ωB97M-V//ωB97X-D3(BJ) gives the gas-phase dissociation AlMeF2⁻ → AlF2 + CH3⁻ (remark: not checked against measurements) an energy change on dissociation at 0 K of 3.96 eV.